First-principles data

## CuTa2O6 (space group P42/mnm)
r²SCAN results
ρ: 8.47 g cm⁻³
energy relative to competing phases: 43 meV atom⁻¹
crystal binding energy relative to isolated atoms: 6.63 eV per atom

## tetragonal PdO
r2SCAN+rVV10 results
ρ: 8.21 g cm⁻³
energy relative to competing phases: -124 meV atom⁻¹
crystal binding energy relative to isolated atoms: 4.24 eV per atom
density of states at the Fermi energy: 0.18 per eV per atom
expt.: density = 8.22 g/cm³ (tetragonal), cohesive energy = 741 kJ/mol (heats of formation)

## Ca2ZnGe3 (space group Fddd)
r²SCAN results
ρ: 4.56 g cm⁻³
energy relative to competing phases: 53 meV atom⁻¹
crystal binding energy relative to isolated atoms: 3.42 eV per atom
density of states at the Fermi energy: 0.28 per eV per atom

## AsTeSe<sub>2</sub> (space group P1)
r²SCAN results
ρ: 4.08 g cm⁻³
energy relative to competing phases: 37 meV atom⁻¹
crystal binding energy relative to isolated atoms: 2.61 eV per atom

## HoTiO<sub>3</sub>Cl (space group C2/m)
r2SCAN+rVV10 results
ρ: 5.67 g cm⁻³
energy relative to competing phases: 56 meV atom⁻¹

## Ti<sub>4</sub>SiN<sub>3</sub> (space group P6<sub>3</sub>/mmc)
PBEsol results
ρ: 5.08 g cm⁻³
energy relative to competing phases: 8 meV atom⁻¹
density of states at the Fermi energy: 0.45 per eV per atom

## CoZn<sub>3</sub> (space group P6<sub>3</sub>/mmc)
r²SCAN results
ρ: 8.27 g cm⁻³
energy relative to competing phases: 58 meV atom⁻¹
crystal binding energy relative to isolated atoms: 2.29 eV per atom
density of states at the Fermi energy: 0.40 per eV per atom

## La4Ni3Rh (space group Pmm2)
r²SCAN results
ρ: 7.54 g cm⁻³
energy relative to competing phases: 6 meV atom⁻¹
crystal binding energy relative to isolated atoms: 4.79 eV per atom
density of states at the Fermi energy: 0.70 per eV per atom

## Mo<sub>3</sub>B<sub>2</sub> (space group P4/mbm)
r²SCAN results
ρ: 9.05 g cm⁻³
energy relative to competing phases: 21 meV atom⁻¹
crystal binding energy relative to isolated atoms: 6.25 eV per atom
density of states at the Fermi energy: 0.47 per eV per atom
expt.: density = 9.07 g/cm³ (tetragonal, theoretical density)

## Ni<sub>2</sub>Te<sub>3</sub>O<sub>8</sub> (space group C2/c)
r2SCAN+U+rVV10 results
ρ: 5.77 g cm⁻³
energy relative to competing phases: -17 meV atom⁻¹

## Ti<sub>2</sub>Co<sub>5</sub>SiB<sub>2</sub> (space group P4/mbm)
r²SCAN results
ρ: 7.16 g cm⁻³
energy relative to competing phases: 58 meV atom⁻¹
crystal binding energy relative to isolated atoms: 5.54 eV per atom
density of states at the Fermi energy: 0.47 per eV per atom

## NdTe<sub>2</sub> (space group P4/nmm)
r2SCAN+rVV10 results
ρ: 7.22 g cm⁻³
energy relative to competing phases: 12 meV atom⁻¹
density of states at the Fermi energy: 0.18 per eV per atom

## CdO (space group Fm-3m)
r²SCAN results
ρ: 8.18 g cm⁻³
crystal binding energy relative to isolated atoms: 3.21 eV per atom
expt.: density = 8.15 g/cm³ (293 K, crystalline), cohesive energy = 3.198 eV per atom (atomization energy per formula unit)

## HfTa<sub>2</sub>N (space group P4/nmm)
r²SCAN results
ρ: 15.23 g cm⁻³
energy relative to competing phases: 54 meV atom⁻¹
crystal binding energy relative to isolated atoms: 7.68 eV per atom
density of states at the Fermi energy: 0.58 per eV per atom

## Ca<sub>7</sub>La (space group Fm-3m), no spin
r²SCAN results
ρ: 2.05 g cm⁻³
crystal binding energy relative to isolated atoms: 2.27 eV per atom
density of states at the Fermi energy: 1.837 per eV per atom

## rock-salt BaO (space group Fm-3m)
r²SCAN results
ρ: 5.98 g cm⁻³
energy relative to competing phases: -511 meV atom⁻¹
crystal binding energy relative to isolated atoms: 5.20 eV per atom
expt.: density = 5.992 g/cm³ (cubic, single crystal, 298 K), cohesive energy = 983 kJ/mol (298.15 K, enthalpy of atomisation at 298 K)

## monoclinic K<sub>2</sub>TeCl<sub>6</sub>
r2SCAN+rVV10 results
ρ: 2.72 g cm⁻³
energy relative to competing phases: -60 meV atom⁻¹
crystal binding energy relative to isolated atoms: 2.88 eV per atom
expt.: K2TeCl6 (phase not stated): density = 2.645 g/cm³

## FeCo<sub>4</sub>Ni<sub>4</sub> (space group P-3m1)
r²SCAN results
ρ: 9.03 g cm⁻³
energy relative to competing phases: 71 meV atom⁻¹
crystal binding energy relative to isolated atoms: 4.69 eV per atom
density of states at the Fermi energy: 0.92 per eV per atom

## PrPt<sub>3</sub>In<sub>2</sub> (space group Pnma)
r²SCAN results
ρ: 13.23 g cm⁻³
energy relative to competing phases: -1 meV atom⁻¹
density of states at the Fermi energy: 0.35 per eV per atom

## SnTaSe<sub>2</sub> (space group P-6m2)
r²SCAN results
ρ: 8.02 g cm⁻³
energy relative to competing phases: 28 meV atom⁻¹
density of states at the Fermi energy: 0.31 per eV per atom

## Sr<sub>2</sub>TiRuO<sub>6</sub> (space group P4/mmm)
r²SCAN results
ρ: 5.79 g cm⁻³
energy relative to competing phases: 15 meV atom⁻¹
crystal binding energy relative to isolated atoms: 5.91 eV per atom
density of states at the Fermi energy: 0.11 per eV per atom

## Li2Co5GeB2 (space group P4/mbm)
r²SCAN results
ρ: 6.58 g cm⁻³
energy relative to competing phases: 144 meV atom⁻¹
crystal binding energy relative to isolated atoms: 4.39 eV per atom
density of states at the Fermi energy: 0.34 per eV per atom

## BiSe<sub>2</sub> (space group C2/m)
rev-vdW-DF2 results
ρ: 7.31 g cm⁻³
energy relative to competing phases: 25 meV atom⁻¹

## Ta<sub>5</sub>Ga<sub>3</sub> (space group I4/mcm)
r²SCAN results
ρ: 13.90 g cm⁻³
energy relative to competing phases: 18 meV atom⁻¹
crystal binding energy relative to isolated atoms: 6.36 eV per atom
density of states at the Fermi energy: 0.52 per eV per atom

## Ca<sub>2</sub>Sb<sub>2</sub>O<sub>7</sub> (space group Imma)
r²SCAN results
ρ: 5.16 g cm⁻³
energy relative to competing phases: -79 meV atom⁻¹
crystal binding energy relative to isolated atoms: 4.98 eV per atom

## TbWB<sub>4</sub> (space group Pbam)
r²SCAN results
ρ: 10.04 g cm⁻³
energy relative to competing phases: -46 meV atom⁻¹

## ThCr2Si2-type BaCo<sub>2</sub>As<sub>2</sub>
r²SCAN results
ρ: 6.81 g cm⁻³
energy relative to competing phases: -16 meV atom⁻¹
crystal binding energy relative to isolated atoms: 4.08 eV per atom
density of states at the Fermi energy: 0.59 per eV per atom

## ordered Mg<sub>0.75</sub>Hg<sub>0.25</sub>Te (space group P-43m)
r2SCAN+rVV10 results
ρ: 4.83 g cm⁻³
energy relative to competing phases: 10 meV atom⁻¹
crystal binding energy relative to isolated atoms: 2.83 eV per atom

## Pt5InAs (space group P4/mmm)
r2SCAN+rVV10 results
ρ: 17.04 g cm⁻³
energy relative to competing phases: -7 meV atom⁻¹
crystal binding energy relative to isolated atoms: 5.59 eV per atom
density of states at the Fermi energy: 0.13 per eV per atom

## YMnSi (space group P4/nmm)
r²SCAN results
ρ: 4.92 g cm⁻³
energy relative to competing phases: -16 meV atom⁻¹
crystal binding energy relative to isolated atoms: 4.68 eV per atom
density of states at the Fermi energy: 0.37 per eV per atom

## Ge3Te4 (space group R-3m)
rev-vdW-DF2 results
ρ: 6.27 g cm⁻³
energy relative to competing phases: 30 meV atom⁻¹
density of states at the Fermi energy: 0.64 per eV per atom

## Ba<sub>2</sub>LaFe<sub>3</sub>O<sub>9</sub> (space group P-3m1)
r²SCAN results
ρ: 6.63 g cm⁻³
energy relative to competing phases: 23 meV atom⁻¹
crystal binding energy relative to isolated atoms: 5.58 eV per atom